Simulation summary

compound, symmetry, system, functional, remark, result
extra zinc atom in a low-density model of amorphous SiO2, -, "in charge state +2, E_F = (E_VBM + E_CBM)/2, averaged over the most favourable site per cell", DFT-r2SCAN, not checked against measurements; the glass is a bond-switching model, E_sol (ref. bulk Zn) 3.26 eV; formation energy with μ_Zn set to the energy of an isolated Zn atom 1.79 eV
amorphous SiO2 with one added Cu atom, -, "in charge state +1, E_F = (E_VBM + E_CBM)/2, averaged over the most favourable site per cell", DFT-r2SCAN, not checked against measurements; a learned potential made the glass, E_sol (ref. bulk Cu) 2.04 eV; formation energy with μ_Cu set to the energy of an isolated Cu atom -1.86 eV
CoSi2, Fm-3m, "Ti on Si's site, rich limits set by the pure elements or spontaneous vacancies, ignoring other compounds", RPBE on r2SCAN geometries, not checked against measurements, dissolution energy of Ti from bulk Ti (Co-rich) -0.82 eV; dissolution energy of Ti from bulk Ti (Si-rich) -0.20 eV
orthorhombic TiSi2, Fddd, substitutional magnesium on the titanium site, DFT-r2SCAN, not checked against measurements, solution energy of Mg relative to bulk Mg and bulk Ti 3.10 eV
tetragonal TiAl3, I4/mmm, "substitutional cobalt on the aluminum site, lowest of the nonequivalent sites, elemental-reference or zero-vacancy-energy bounds for the rich limits, equilibrium with other compounds disregarded", DFT-r2SCAN, not checked against measurements, dissolution energy of Co from bulk Co (Ti-rich) 0.39 eV; dissolution energy of Co from bulk Co (Al-rich) 0.97 eV
hexagonal Hf, P6_3/mmc, "oxygen interstitial, most favorable site, O 6-fold coordinated to Hf, μ_O referenced to H2O consumed and H2 formed", r2SCAN+rVV10 on rescaled r2SCAN geometries, the same calculation in r2SCAN missed its lab check on heats of solution, solution energy E_sol excluding zero-point energy -3.66 eV; dissolution energy with r2SCAN zero-point correction -3.89 eV
an extra Mg atom in amorphous LaAlO3, -, "charge +2, Fermi level at mid-gap, mean over cells' lowest sites", HSE06 on r2SCAN geometries, not checked against measurements; a learned potential made the glass, formation energy with μ_Mg set to the energy of an isolated Mg atom -4.47 eV
tetragonal Mo2N, I4_1/amd, "substitutional ruthenium on the molybdenum site, chemical potentials bounded by the elemental phases or spontaneous vacancy formation, competing compounds not considered", DFT-r2SCAN, "not checked against measurements; the host's order may not be its lowest; the perfect host can distort, which makes this less sure; may not be converged with the cell's size", dissolution energy of Ru from bulk Ru (Mo-rich) 0.22 eV; dissolution energy of Ru from bulk Ru (N-rich) 0.20 eV
borophosphosilicate glass with three B and two P to 14 Si (modelled as Si28B6P4O75), -, "one CO molecule, at one cell's lowest site, centred 3.05 Å from the nearest atom of the undisturbed glass, closest contact C to B 2.91 Å", r2SCAN+rVV10, not checked against measurements; the glass is a bond-switching model, "solution energy (relative to the free gas, negative if bound) -0.31 eV; zero-point energy (ZPE) contribution to the energy of solution 0.03 eV"
tetragonal Ti2CN, I4_1/amd, "substitutional aluminum on the nitrogen site, alloy with an ordered atomic arrangement", RPBE on r2SCAN geometries, not checked against measurements, "heat of solution of aluminum (references: bulk Al, N2) 6.94 eV"
cubic HfC, Fm-3m, "hydrogen interstitial, energetically preferred site, H with 1 neighboring C, referenced to H2 gas", PBEsol on rescaled r2SCAN geometries, not checked against measurements, solution energy E_sol excluding zero-point energy 0.72 eV; dissolution energy with r2SCAN zero-point correction 0.89 eV
amorphous GeO2 with one added Li atom, -, "in charge state +1, E_F = (E_VBM + E_CBM)/2, averaged over the most favourable site per cell", DFT-r2SCAN, not checked against measurements; a learned potential made the glass, E_sol (ref. bulk Li) -3.47 eV; formation energy with μ_Li set to the energy of an isolated Li atom -5.04 eV
cubic TaC, Fm-3m, lithium interstitial, optB86b-vdW on r2SCAN geometries, not checked against measurements, "dissolution energy of Li, referenced to bulk Li 4.38 eV"
hydrogen-free a-SiOC containing 9 at.% carbon (Si42C10O64 cell), -, "one H2O molecule, lowest-energy interstitial site of one cell, centre 2.11 Å from the nearest pristine host atom, shortest contact with the host O···Si 1.85 Å", PBE0-D3(BJ) on r2SCAN+rVV10 geometries, "not checked against measurements; the glass is a bond-switching model; for the intact gas, which may also react with the glass", "solution energy (relative to the free gas, negative if bound) -0.81 eV"
Ir, Fm-3m, "interstitial F, most stable site, F next to 4 Ir, F taken from F2 gas", PBEsol on rescaled r2SCAN geometries, not checked against measurements, solution energy E_sol excluding zero-point energy 4.61 eV; dissolution energy with r2SCAN zero-point correction 4.67 eV
tetragonal Ti2N, P4_2/mnm, "substitutional aluminum on the titanium site, chemical potentials bounded by the elemental phases or spontaneous vacancy formation, competing compounds not considered", DFT-r2SCAN, not checked against measurements, dissolution energy of Al from bulk Al (Ti-rich) 1.95 eV; dissolution energy of Al from bulk Al (N-rich) -0.25 eV
amorphous CaMgSi2O6 with one added Li atom, -, "in charge state +1, E_F = (E_VBM + E_CBM)/2, averaged over the most favourable site per cell", r2SCAN+rVV10 on r2SCAN geometries, not checked against measurements; a learned potential made the glass, E_sol (ref. bulk Li) -2.17 eV; formation energy with μ_Li set to the energy of an isolated Li atom -3.79 eV
cubic RuSi, Pm-3m, "V_Ru–O complex, 2 Si and 1 Ru around O, counting Ru vacancy formation relative to pure Ru, O supplied by H2O with loss of H2", PBEsol on rescaled r2SCAN geometries, not checked against measurements, solution energy E_sol excluding zero-point energy 3.73 eV; dissolution energy with r2SCAN zero-point correction 3.52 eV
hydrogenated a-SiCN containing 39 atom % H (Si36N22C28H54 supercell), -, "one Xe atom, lowest-energy interstitial site of one cell, centre 2.06 Å from the nearest pristine host atom, shortest contact with the host Xe···H 2.90 Å", r2SCAN on r2SCAN+rVV10 geometries, not checked against measurements; the glass is a bond-switching model, "solution energy (relative to the free gas, negative if bound) 0.28 eV"
tetragonal TiAlN2, I4_1/amd, "V_Ti–H complex, H with 1 NN N, one host atom moved: Al_Al → Al_Ti, incl. E_f of the vacancy, H relative to H2(g), removed Ti relative to pure Ti", r2SCAN+rVV10 on rescaled r2SCAN geometries, not checked against measurements, solution energy E_sol excluding zero-point energy 2.76 eV; dissolution energy with r2SCAN zero-point correction 2.93 eV
non-crystalline Ta2O5, -, "one H2O molecule, lowest-energy interstitial site of one cell, centre 1.84 Å from the nearest pristine host atom, shortest contact with the host H···O 1.55 Å", rev-vdW-DF2 on r2SCAN+rVV10 geometries, "not checked against measurements; a learned potential made the glass; bonds of the glass change; for the intact gas, which may also react with the glass", "solution energy (relative to the free gas, negative if bound) -0.99 eV"
Ti, P63/mmc, "interstitial F, most stable site, F next to 6 Ti, F taken from HF with release of H2", PBEsol on rescaled r2SCAN geometries, not checked against measurements, solution energy E_sol excluding zero-point energy -0.75 eV; dissolution energy with r2SCAN zero-point correction -0.80 eV
an extra Mo atom in hydrogenated amorphous silicon nitride (SiN:H) with 20% H, -, "charge +1, Fermi level at mid-gap, mean over cells' lowest sites", PBEsol on r2SCAN geometries, not checked against measurements; the glass is a bond-switching model, E_sol (ref. bulk Mo) 3.37 eV; formation energy with μ_Mo set to the energy of an isolated Mo atom -3.75 eV
one excess Mo atom in amorphous carbon hydrogenated to 36 at.% H, -, "in charge state +1, E_F = (E_VBM + E_CBM)/2, averaged over the most favourable site per cell", DFT-r2SCAN, not checked against measurements; the glass is a bond-switching model, E_sol (ref. bulk Mo) 3.33 eV; formation energy with μ_Mo set to the energy of an isolated Mo atom -2.28 eV
tetragonal Ru2Al3, I4/mmm, "chlorine interstitial, energetically preferred site, Cl with 2 Al and 4 Ru neighbors, referenced to Cl2 gas", RPBE on rescaled r2SCAN geometries, not checked against measurements, solution energy E_sol excluding zero-point energy 4.43 eV; dissolution energy with r2SCAN zero-point correction 4.48 eV
amorphous TaB2 with one added Ir atom, -, "optimized from starting points in the largest free-volume pockets, avg. over sites", RPBE on r2SCAN geometries, not checked against measurements; a learned potential made the glass, E_sol (ref. bulk Ir) 0.22 eV
hydrogenated a-SiCN containing 21 atom % H (Si46N32C26H28 supercell), -, "one triplet O2 molecule, lowest-energy interstitial site of one cell, centre 2.13 Å from the nearest pristine host atom, shortest contact with the host O···H 2.39 Å", r2SCAN+rVV10, "not checked against measurements; the glass is a bond-switching model; bonds of the glass change; the search can miss sites where the gas takes an electron or reacts; for the intact gas, which may also react with the glass", "solution energy (relative to the free gas, negative if bound) -0.29 eV; zero-point energy (ZPE) contribution to the energy of solution 0.02 eV"
"hydrogenated amorphous silicon, with 10% H (modelled as H12Si108)", -, "one NO molecule, at one cell's lowest site, centred 2.51 Å from the nearest atom of the undisturbed glass, closest contact N to H 2.36 Å", PBE0-D3(BJ) on r2SCAN+rVV10 geometries, "not checked against measurements; a learned potential made the glass; the search can miss sites where the gas takes an electron or reacts; for the intact gas, which may also react with the glass", "solution energy (relative to the free gas, negative if bound) -0.22 eV"
hydrogenated amorphous silicon carbide (SiC:H) with 42% H (modelled as Si40C44H60), -, "one Xe atom, at one cell's lowest site, centred 2.87 Å from the nearest atom of the undisturbed glass, closest contact Xe to H 2.90 Å", r2SCAN+rVV10, not checked against measurements; the glass is a bond-switching model, "solution energy (relative to the free gas, negative if bound) -0.39 eV; zero-point energy (ZPE) contribution to the energy of solution 0.01 eV"
cubic Al3Sc, Pm-3m, "V_Sc–F complex, F uptake from HF with H2 evolution, at a site bordered by 3 Al, counting the cost of creating the vacancy by moving one Sc to its elemental phase", DFT-r2SCAN, not checked against measurements, solution energy E_sol excluding zero-point energy 2.28 eV; E_sol (with ZPE) 2.22 eV
amorphous HfAl2O5 with one added Cu atom, -, "in charge state -1, E_F = (E_VBM + E_CBM)/2, averaged over the most favourable site per cell", DD-PBE0 on r2SCAN geometries, not checked against measurements; a learned potential made the glass; the glass settled further in some cells, formation energy with μ_Cu set to the energy of an isolated Cu atom 0.60 eV
an extra Mg atom in amorphous SiO2 with one OH group to six Si, -, "charge 0, mean over cells' lowest sites", DD-PBE0 on r2SCAN geometries, not checked against measurements; the glass is a bond-switching model, formation energy with μ_Mg set to the energy of an isolated Mg atom -2.04 eV